We ran r2SCAN meta-GGA on LuNi2 Laves phase and found that its 5d-projected local density of states at the Fermi level per eV per lutetium atom is 0.34, its 4f-projected local density of states at the Fermi level per eV per lutetium atom is 0.004 and its 3d-projected local density of states at the Fermi level per eV per nickel atom is 0.49.
When Sc2TiPd5 (Pbam) is calculated with r2SCAN meta-GGA, the 3d-projected local density of states at the Fermi level per eV per scandium atom is 0.46, the 3d-projected local density of states at the Fermi level per eV per titanium atom is 1.79 and the 4d-projected local density of states at the Fermi level per eV per palladium atom is 0.23.
We ran r2SCAN meta-GGA on YIrH5 (Immm) and found that its 4d-projected local density of states at the Fermi level per eV per yttrium atom is 0.14, its 5d-projected local density of states at the Fermi level per eV per iridium atom is 0.16 and its 1s-projected local density of states at the Fermi level per eV per hydrogen atom is 0.013.
When YSc (Pnma) is calculated with r2SCAN meta-GGA, the 4d-projected local density of states at the Fermi level per eV per yttrium atom is 0.72 and the 3d-projected local density of states at the Fermi level per eV per scandium atom is 0.85.
When LaPdPtIn (P-3m1) is calculated with r2SCAN meta-GGA, the 5d-projected local density of states at the Fermi level per eV per lanthanum atom is 0.56, the 4f-projected local density of states at the Fermi level per eV per lanthanum atom is 0.071, the 4d-projected local density of states at the Fermi level per eV per palladium atom is 0.16, the 5d-projected local density of states at the Fermi level per eV per platinum atom is 0.16, the 5s-projected local density of states at the Fermi level per eV per indium atom is 0.050 and the 5p-projected local density of states at the Fermi level per eV per indium atom is 0.64.
We ran r2SCAN meta-GGA on Fe2Rh5Ge (Pbam) and found that its 3d-projected local density of states at the Fermi level per eV per iron atom is 0.25, its 4d-projected local density of states at the Fermi level per eV per rhodium atom is 0.45, its 4s-projected local density of states at the Fermi level per eV per germanium atom is 0.047 and its 4p-projected local density of states at the Fermi level per eV per germanium atom is 0.14.
When Sr3Rh3Ga8 (Immm) is calculated with r2SCAN meta-GGA, the 4d-projected local density of states at the Fermi level per eV per strontium atom is 0.33, the 4d-projected local density of states at the Fermi level per eV per rhodium atom is 0.84, the 4s-projected local density of states at the Fermi level per eV per gallium atom is 0.038 and the 4p-projected local density of states at the Fermi level per eV per gallium atom is 0.40.
When Ti3Al4C6 (R-3m) is calculated with r2SCAN meta-GGA, the 3d-projected local density of states at the Fermi level per eV per titanium atom is 0.22, the 3p-projected local density of states at the Fermi level per eV per aluminum atom is 0.017 and the 2p-projected local density of states at the Fermi level per eV per carbon atom is 0.21.
We ran r2SCAN meta-GGA on Sc3Mg4In (Immm) and found that its 3d-projected local density of states at the Fermi level per eV per scandium atom is 1.08, its 5s-projected local density of states at the Fermi level per eV per indium atom is 0.007 and its 5p-projected local density of states at the Fermi level per eV per indium atom is 0.21.
We ran r2SCAN meta-GGA on ordered VGa0.25Al0.75 (C2/m) and found that its 3d-projected local density of states at the Fermi level per eV per vanadium atom is 0.51, its 4s-projected local density of states at the Fermi level per eV per gallium atom is 0.025, its 4p-projected local density of states at the Fermi level per eV per gallium atom is 0.11 and its 3p-projected local density of states at the Fermi level per eV per aluminum atom is 0.11.
When BaNi2SnSb (P4/nmm) is calculated with r2SCAN meta-GGA, the 5d-projected local density of states at the Fermi level per eV per barium atom is 0.49, the 3d-projected local density of states at the Fermi level per eV per nickel atom is 0.69, the 5s-projected local density of states at the Fermi level per eV per tin atom is 0.034, the 5p-projected local density of states at the Fermi level per eV per tin atom is 0.37, the 5s-projected local density of states at the Fermi level per eV per antimony atom is 0.023 and the 5p-projected local density of states at the Fermi level per eV per antimony atom is 0.52.
We ran r2SCAN meta-GGA on Sc2Zr2Ag (I4/mmm) and found that its 3d-projected local density of states at the Fermi level per eV per scandium atom is 1.38, its 4d-projected local density of states at the Fermi level per eV per zirconium atom is 1.45 and its 4d-projected local density of states at the Fermi level per eV per silver atom is 0.051.
When TmHg (Pm-3m) is calculated with r2SCAN meta-GGA, the 5d-projected local density of states at the Fermi level per eV per thulium atom is 0.84 and the 5d-projected local density of states at the Fermi level per eV per mercury atom is 0.031.
When La3MgPt2AuIn2 (Amm2) is calculated with r2SCAN meta-GGA, the 5d-projected local density of states at the Fermi level per eV per lanthanum atom is 0.98, the 4f-projected local density of states at the Fermi level per eV per lanthanum atom is 0.14, the 5d-projected local density of states at the Fermi level per eV per platinum atom is 0.17, the 5d-projected local density of states at the Fermi level per eV per gold atom is 0.083, the 5s-projected local density of states at the Fermi level per eV per indium atom is 0.037 and the 5p-projected local density of states at the Fermi level per eV per indium atom is 0.81.
When SrAlGe (P-6m2) is calculated with r2SCAN meta-GGA, the 4d-projected local density of states at the Fermi level per eV per strontium atom is 0.59, the 3p-projected local density of states at the Fermi level per eV per aluminum atom is 0.28, the 4s-projected local density of states at the Fermi level per eV per germanium atom is 0.032 and the 4p-projected local density of states at the Fermi level per eV per germanium atom is 0.17.
When Ca6SbSe4 (Cmcm) is calculated with r2SCAN+rVV10, the 3d-projected local density of states at the Fermi level per eV per calcium atom is 0.051, the 5s-projected local density of states at the Fermi level per eV per antimony atom is 0.00, the 5p-projected local density of states at the Fermi level per eV per antimony atom is 0.019 and the 4p-projected local density of states at the Fermi level per eV per selenium atom is 0.002.
We ran r2SCAN meta-GGA on Ti3Zn2O (P4_132) and found that its 3d-projected local density of states at the Fermi level per eV per titanium atom is 1.15, its 3d-projected local density of states at the Fermi level per eV per zinc atom is 0.024 and its 2p-projected local density of states at the Fermi level per eV per oxygen atom is 0.047.
We ran r2SCAN meta-GGA on YNbSn (P4/nmm) and found that its 4d-projected local density of states at the Fermi level per eV per yttrium atom is 0.44, its 4d-projected local density of states at the Fermi level per eV per niobium atom is 0.59, its 5s-projected local density of states at the Fermi level per eV per tin atom is 0.005 and its 5p-projected local density of states at the Fermi level per eV per tin atom is 0.12.
We ran r2SCAN meta-GGA on BaPdZn2Ga (P4/mmm) and found that its 5d-projected local density of states at the Fermi level per eV per barium atom is 1.53, its 4d-projected local density of states at the Fermi level per eV per palladium atom is 0.23, its 3d-projected local density of states at the Fermi level per eV per zinc atom is 0.009, its 4s-projected local density of states at the Fermi level per eV per gallium atom is 0.028 and its 4p-projected local density of states at the Fermi level per eV per gallium atom is 0.64.
When Cu3TiTe3Se (R3m) is calculated with r2SCAN+rVV10, the 3d-projected local density of states at the Fermi level per eV per copper atom is 0.65, the 3d-projected local density of states at the Fermi level per eV per titanium atom is 1.18, the 5s-projected local density of states at the Fermi level per eV per tellurium atom is 0.005, the 5p-projected local density of states at the Fermi level per eV per tellurium atom is 1.17 and the 4p-projected local density of states at the Fermi level per eV per selenium atom is 0.55.
When CoNiSb4 (P2/m) is calculated with r2SCAN meta-GGA, the 3d-projected local density of states at the Fermi level per eV per cobalt atom is 0.29, the 3d-projected local density of states at the Fermi level per eV per nickel atom is 0.15, the 5s-projected local density of states at the Fermi level per eV per antimony atom is 0.023 and the 5p-projected local density of states at the Fermi level per eV per antimony atom is 0.24.
When Zr2Ni3Zn (P6_3/mmc) is calculated with r2SCAN meta-GGA, the 4d-projected local density of states at the Fermi level per eV per zirconium atom is 1.58, the 3d-projected local density of states at the Fermi level per eV per nickel atom is 0.75 and the 3d-projected local density of states at the Fermi level per eV per zinc atom is 0.022.
When Hf4Ni3Cu (Pmm2) is calculated with r2SCAN meta-GGA, the 5d-projected local density of states at the Fermi level per eV per hafnium atom is 0.76, the 3d-projected local density of states at the Fermi level per eV per nickel atom is 0.25 and the 3d-projected local density of states at the Fermi level per eV per copper atom is 0.13.
We ran r2SCAN meta-GGA on La5Mg4Ag4 (I4/m) and found that its 5d-projected local density of states at the Fermi level per eV per lanthanum atom is 1.73, its 4f-projected local density of states at the Fermi level per eV per lanthanum atom is 0.15 and its 4d-projected local density of states at the Fermi level per eV per silver atom is 0.058.